Simulation summary

rev-vdW-DF2 gives an ordered monolayer of the carboxylic acid C9H18O2 (R-COOH → RCOO* + ½ H2, R = octyl) on bare (111)-oriented iridium surface (areal density 3.93 nm⁻², 1-molecule supercell) (remark: not checked against measurements) a bare-surface work function Φ0 of 5.78 eV.